[r²SCAN + T-matrix and Boltzmann transport] 4H-SiC, C-site Ti (Ti_C), 4H polytype, hexagonal (h) C site, charge +1, 1 unpaired electron, Ti relaxed off the site, like an interstitial beside a vacancy, no free-carrier scattering, 1e20 defects/cm³, averaged over directions (remark: this method missed its lab check on dopants that give free carriers; the defect's scattering is probably a little low; leaves out scattering by the defect's spin or reorientation): lattice thermal conductivity κ_L at room temperature including only the force-constant perturbation of the defect = 180 W m-1 K-1